DFT results

At the DFT (r2SCAN) level, an O atom (bonded to 3 In and 1 Zn; 2.95 Å from the defect) at interstitial H (charge +1; as a hydroxyl; nearest metals Zn at 2.5 Å, Ga at 2.7 Å, In at 2.8 Å, Zn at 2.9 Å and Zn at 3.0 Å) in InGaZnO₄ (amorphous, low density, 5.53 g/cm³) (remark: not checked against measurements; a learned potential made the glass; without the cell's charged background, about 0.2 eV higher per unit of positive charge; with the core hole its sign may differ) shows an O 1s binding energy shift in the initial-state approximation, relative to the O mean in the pristine film of 0.09 eV and an initial-state chemical shift of the O 1s XPS binding energy from the same atom's defect-free value of 0.17 eV.